Within WC, BaCaPt in P4/nmm (remark: doubtful: it includes the strain energy of another functional's geometry) is found to have a ΔEf of -0.63 eV atom⁻¹. Au8Sn2SiGeSb4 in C2/m was studied in DFT-PBEsol, where its ΔEf equals -0.03 eV atom⁻¹. Within LAK, MgCd3B8 in P6/mmm (remark: doubtful: it includes the strain energy of another functional's geometry) is found to have a ΔEf of 0.37 eV atom⁻¹. Mg5YAg6 in P2/m was studied in PET-OMAD-S (machine-learned potential), where its ΔEf equals -0.24 eV atom⁻¹. ZnO in Pbca was studied in DFT-PBEsol, where its ΔEf equals -1.43 eV atom⁻¹. Experiment gives ZnO (P63mc) a formation enthalpy of -348 kJ/mol (298 K). MgCo4Ge6 in I-42m was studied in PET-OMat-S (machine-learned potential), where its ΔEf equals -0.23 eV atom⁻¹. Rb2PdF3Cl in Amm2 was studied in r2SCAN+SOC (remark: doubtful: it includes the strain energy of another functional's geometry), where its ΔEf equals -2.19 eV atom⁻¹. BaIrSnGe in P4/nmm was studied in DFT-PBEsol, where its ΔEf equals -0.55 eV atom⁻¹. ZrNbCN in P3m1 was studied in DFT-r2SCAN, where its ΔEf equals -1.06 eV atom⁻¹. Within TM, LiSb3O4Cl2 in Amm2 (remark: doubtful: it includes the strain energy of another functional's geometry) is found to have a ΔEf of -1.54 eV atom⁻¹. Within vdW-DF-C09, a two-dimensional crystal of AgNCO in P2_1/m (1 layer thick) (remark: doubtful: it includes the strain energy of another functional's geometry) is found to have a ΔEf of -0.03 eV atom⁻¹. Mo4BSi in P4/mcc was studied in DFT (LDA) (remark: doubtful: it includes the strain energy of another functional's geometry), where its ΔEf equals -0.30 eV atom⁻¹. BaCuGe3 in I4mm was studied in DFT-PBEsol, where its ΔEf equals -0.41 eV atom⁻¹. Within DFT (LDA), Ag2Zn2AlGaSe6 in P1 (remark: doubtful: it includes the strain energy of another functional's geometry) is found to have a ΔEf of -0.50 eV atom⁻¹. Within MACE-MPA-0 (machine-learned potential), La9Co2NiBi3 in P-3m1 is found to have a ΔEf of -0.51 eV atom⁻¹. Within DFT (LDA), a two-dimensional crystal of Al2Se3 in P3m1 (1 layer thick) is found to have a ΔEf of -0.80 eV atom⁻¹.